[HSE06 on r2SCAN geometries] a-InGaZnO₄ at a low density of 5.53 g/cm³, Zn atom (bonded to 5 O at 1.99 to 2.32 Å), defect-free, quenched sample 1 (remark: such values missed their lab check; a learned potential made the glass): ⁶⁷Zn quadrupolar coupling constant C_Q = 28.2 MHz
[r2SCAN] amorphous oxide of In and Zn in the atomic ratio 1:3, Zn atom (bonded to 4 O at 1.94 to 2.04 Å), defect-free, quenched sample 2 (remark: such values missed their lab check; a learned potential made the glass): ⁶⁷Zn quadrupolar coupling constant C_Q = 14.9 MHz, asymmetry parameter η of the electric field gradient tensor = 0.50
[HSE06 on r2SCAN geometries] In-Ga-Zn oxide (amorphous, 1:1:2 metal atomic ratio), Zn atom (bonded to 4 O; to 5 O without the defect; 3.49 Å from the defect) at interstitial H (charge +1; as a hydroxyl; nearest metals Zn at 2.2 Å, Zn at 2.5 Å, Zn at 2.5 Å, In at 2.7 Å and Zn at 3.1 Å) (remark: such values missed their lab check; a learned potential made the glass): ⁶⁷Zn quadrupolar coupling constant C_Q = -25.1 MHz
[LAK on r2SCAN geometries] In-Ga-Zn oxide (amorphous, 5:1:6 metal atomic ratio), Zn atom (neighbours O at 1.94, 1.97, 1.97 and 2.10 Å; nearest metal In at 3.05 Å; 2.45 Å from the defect) at interstitial H (charge +1; as a hydroxyl; nearest metals Zn at 2.3 Å, Zn at 2.5 Å, In at 2.5 Å, In at 2.7 Å and In at 2.9 Å) (remark: such values missed their lab check; a learned potential made the glass): ⁶⁷Zn quadrupolar coupling constant C_Q = 24.1 MHz, asymmetry parameter η of the electric field gradient tensor = 0.62
[r2SCAN] In-Ga-Zn oxide (amorphous, 1:3:6 metal atomic ratio), Zn atom (bonded to 4 O; 3.54 Å from the defect) at an O vacancy holding two H (charge 0; as two H on metals; the missing O was bonded to 1 Ga and 3 Zn; nearest metals Ga at 1.9 Å, Zn at 2.0 Å, Zn at 2.0 Å, Zn at 2.3 Å and Ga at 3.4 Å) (remark: such values missed their lab check; a learned potential made the glass): ⁶⁷Zn quadrupolar coupling constant C_Q = 19.3 MHz, asymmetry parameter η of the electric field gradient tensor = 0.81
[LAK on r2SCAN geometries] In-Ga-Zn oxide (amorphous, 3:1:2 metal atomic ratio), Zn atom (bonded to 4 O at 1.95 to 2.12 Å), defect-free, quenched sample 3 (remark: such values missed their lab check; a learned potential made the glass): ⁶⁷Zn quadrupolar coupling constant C_Q = 34.8 MHz
[LAK on r2SCAN geometries] In-Ga-Zn oxide (amorphous, 1:2:1 metal atomic ratio), Zn atom (bonded to 4 O; 2.42 Å from the defect) at interstitial H (charge +1; as a hydroxyl; nearest metals Zn at 2.4 Å, Zn at 2.5 Å, Zn at 2.7 Å, Ga at 3.1 Å and Ga at 3.1 Å) (remark: such values missed their lab check; a learned potential made the glass): ⁶⁷Zn quadrupolar coupling constant C_Q = -24.4 MHz
[HSE06 on r2SCAN geometries] In-Ga-Zn oxide (amorphous, 2:1:2 metal atomic ratio), Zn atom (bonded to 4 O; 3.12 Å from the defect) at interstitial H (charge -1; as a hydroxyl; nearest metals Ga at 2.5 Å, Ga at 2.6 Å, Zn at 2.7 Å, Zn at 2.7 Å and Zn at 3.0 Å) (remark: such values missed their lab check; a learned potential made the glass; it may ionize in a larger cell; metals trap two of the electrons, and in HSE06 such forms are almost never as stable as charge +1; includes a lasting rearrangement of the glass): ⁶⁷Zn quadrupolar coupling constant C_Q = 23.6 MHz
[HSE06 on r2SCAN geometries] In-Ga-Zn oxide (amorphous, 1:1:4 metal atomic ratio), Zn atom (bonded to 4 O; to 5 O without the defect; 2.54 Å from the defect) at interstitial H (charge -1; as H on metal; nearest metals Ga at 1.5 Å, In at 2.3 Å, Zn at 2.5 Å, Zn at 2.5 Å and Zn at 3.1 Å) (remark: such values missed their lab check; a learned potential made the glass; usually not the lowest form at this charge; includes a lasting rearrangement of the glass): ⁶⁷Zn quadrupolar coupling constant C_Q = 36.1 MHz